Calculated properties

Calculations on NaZnHF₂ in Pmmm with GGA-PBEsol yield a crystal density of 3.848 g/cc, a mean nearest-neighbour distance of 2.020 angstrom, a lattice parameter a of 2.969 angstrom, a unit-cell parameter b of 3.229 angstrom, a unit cell dimension c of 5.733 angstrom and an average F-site bond length (2 nearest neighbors) of 2.162 angstrom. Calculations on MgGeN₂ in P6̄m2 with rev-vdW-DF2 yield a crystal density of 3.470 g/cc, a mean nearest-neighbour distance of 1.939 angstrom, a lattice parameter a of 3.359 angstrom, a unit cell dimension c of 6.118 angstrom and an average Mg-site bond length (3 nearest neighbors) of 1.939 angstrom. Experiment gives MgGeN2 (Pna21) a density of 4.41 g/cm³ (X-ray density, X-ray powder diffraction). Calculations on rock-salt NaBr with GGA-PBEsol yield a crystal density of 3.277 g/cc, a mean nearest-neighbour distance of 2.965 angstrom, a lattice parameter a of 5.930 angstrom and an average Br-site bond length (6 nearest neighbors) of 2.965 angstrom. As measured, it has a density of 3.16 g/cm³ (initial density of shock-compression sample) and a = 5.95 Å (rock salt, X-ray diffraction). With GGA-PBEsol, we obtain for Zn₂Hg₂SeTe₃ in Pm a crystal density of 6.932 g/cc, a mean nearest-neighbour distance of 2.594 angstrom, a lattice parameter a of 7.587 angstrom, a unit-cell parameter b of 4.385 angstrom, a unit cell dimension c of 7.588 angstrom and a lattice parameter β (conventional cell) of 109.4 degrees. Calculations on MgGeO₂ in C2/m with GGA-PBE yield a crystal density of 3.159 g/cc, a mean nearest-neighbour distance of 1.943 angstrom, a lattice parameter a of 10.97 angstrom, a unit-cell parameter b of 3.296 angstrom, a unit cell dimension c of 8.691 angstrom and a lattice parameter β (conventional cell) of 120.4 degrees. With GGA-PBEsol, we obtain for ScBi₂FeO₆ in R3 a crystal density of 7.891 g/cc, a mean nearest-neighbour distance of 2.060 angstrom, a lattice parameter a of 5.644 angstrom, a unit cell dimension c of 14.07 angstrom and an average Fe-site bond length (6 nearest neighbors) of 2.049 angstrom. Calculations on Ge₂C₃ in R3m with rVV10 yield a crystal density of 5.199 g/cc, a mean nearest-neighbour distance of 1.804 angstrom, a lattice parameter a of 2.922 angstrom, a unit cell dimension c of 46.97 angstrom and an average first-shell bond length around the Ge site of 2.005 angstrom. With GGA-PBEsol, we obtain for AgCuCoSn in Pmm2 a crystal density of 9.909 g/cc, a mean nearest-neighbour distance of 2.618 angstrom, a lattice parameter a of 3.968 angstrom, a unit-cell parameter b of 4.007 angstrom, a unit cell dimension c of 7.358 angstrom and an average Co-site bond length (12 nearest neighbors) of 2.673 angstrom. With GGA-PBE, we obtain for Ag₂Si₂O₅ in P2 a crystal density of 4.311 g/cc, a mean nearest-neighbour distance of 1.791 angstrom, a lattice parameter a of 6.631 angstrom, a unit-cell parameter b of 4.980 angstrom, a unit cell dimension c of 8.852 angstrom and a lattice parameter β (conventional cell) of 112.0 degrees. Calculations on AuFeOS in Cmme with GGA-PBE yield a crystal density of 8.034 g/cc, a mean nearest-neighbour distance of 2.346 angstrom, a lattice parameter a of 5.527 angstrom, a unit-cell parameter b of 5.559 angstrom, a unit cell dimension c of 8.095 angstrom and an average S-site bond length (13 nearest neighbors) of 2.953 angstrom. Calculations on antifluorite Na2Se in Fm-3m (+2% uniaxial strain along [001]) with GGA-PBE yield a crystal density of 2.570 g/cc, a mean nearest-neighbour distance of 2.971 angstrom, a smallest first-neighbour distance of selenium of 2.971 angstrom, a distance from Se to its farthest first-shell neighbor of 2.971 angstrom and a mean strain normal to the load axis of -0.476 %. When unstrained Na2Se (Fm-3m) is measured, the density is 2.625 g/cm³ (283 K). Calculations on ZrN in P6₃/mmc with GGA-PBE yield a crystal density of 7.197 g/cc, a mean nearest-neighbour distance of 2.300 angstrom, a lattice parameter a of 3.194 angstrom, a unit cell dimension c of 5.497 angstrom and an average Zr-site bond length (6 nearest neighbors) of 2.300 angstrom. In experiments on ZrN (fcc, Fm-3m), the density is 7.32 g/cm³. Calculations on CaYNH₂ in P6̄m2 with PBE+D3(BJ) yield a crystal density of 2.303 g/cc, a mean nearest-neighbour distance of 2.254 angstrom, a lattice parameter a of 3.698 angstrom, a unit cell dimension c of 8.829 angstrom and an average Y-site bond length (3 nearest neighbors) of 2.135 angstrom. With GGA-PBEsol, we obtain for Cd₂SnGeO₆ in R3 a crystal density of 7.498 g/cc, a mean nearest-neighbour distance of 1.986 angstrom, a lattice parameter a of 5.405 angstrom, a unit cell dimension c of 13.45 angstrom and an average Cd-site bond length (3 nearest neighbors) of 2.180 angstrom. With GGA-PBE, we obtain for K2MgZrO4 in F-43m a crystal density of 2.388 g/cc, a mean nearest-neighbour distance of 2.372 angstrom, a lattice parameter a of 8.950 angstrom and an average Zr-site bond length (4 nearest neighbors) of 1.955 angstrom. Calculations on CaZrMoO₆ in P312 with GGA-PBEsol yield a crystal density of 4.492 g/cc, a mean nearest-neighbour distance of 1.989 angstrom, a lattice parameter a of 5.305 angstrom, a unit cell dimension c of 4.904 angstrom and an average Zr-site bond length (6 nearest neighbors) of 2.081 angstrom.